Simulation summary

compound & symmetry & case & theory & density of states within about 0.2 eV of the Fermi energy [states/eV per atom] & strain energy per atom [meV per atom] & average in-plane stress (tensile positive) [GPa] \\
\hline
CMg6NZn2 & P4/mmm & +0.8% (100) biaxial strain & DFT-PBE & 0.331 & 0.762 & 0.971 \\